Computed values

| formula | space group | case | functional | average Ga 2p3/2 binding energy (core-hole method) [eV] | span of 2p3/2 XPS binding energies over all gallium sites [eV] |
|---|---|---|---|---|---|
| GaSe | P-3m1 | element: Ga | r²SCAN, with a core hole | 1117.26 | 0.00 |